Simulation summary

## AuCuSnBi intermetallic in P3m1, No. 156, antimony-for-tin substitution, 1 in 9
SCAN results
density of electronic states g(E) within roughly 0.4 eV on either side of the Fermi level: 0.352 states/eV per atom

## CoNi2Fe intermetallic in P4/mmm, No. 123
r²SCAN results
density of electronic states g(E) within roughly 0.4 eV on either side of the Fermi level: 0.560 states/eV per atom
near-E_F spin polarization: -54.12 %
largest atomic spin magnetic moment: 3.037 μ_B

## NbSiC2 in P63mc, No. 186, bismuth-for-silicon substitution, 1 in 8
GGA-PBEsol results
density of electronic states g(E) within roughly 0.4 eV on either side of the Fermi level: 0.375 states/eV per atom

## pyrite-type copper disulfide
GGA-PBEsol results
density of electronic states g(E) within roughly 0.4 eV on either side of the Fermi level: 0.471 states/eV per atom

## WTiMo2S8 (tungsten titanium molybdenum sulfide) in P-6m2, No. 187
optB88-vdW results
density of electronic states g(E) within roughly 0.4 eV on either side of the Fermi level: 0.153 states/eV per atom

## RuRhAgAl in F-43m
r²SCAN results
density of electronic states g(E) within roughly 0.4 eV on either side of the Fermi level: 1.031 states/eV per atom

## TiVSi4 (titanium vanadium silicide) in F222, No. 22
r²SCAN+rVV10 results
density of electronic states g(E) within roughly 0.4 eV on either side of the Fermi level: 0.326 states/eV per atom

## PdPb2 intermetallic in I4/mcm, No. 140, copper-for-palladium substitution, 1 in 8
GGA-PBE results
density of electronic states g(E) within roughly 0.4 eV on either side of the Fermi level: 0.465 states/eV per atom